{"formula": "Heusler Co2TaAl", "case": "elements: Al and Co", "xc": "r2SCAN", "minimum Al/Co site-exchange energy [eV]": 2.77}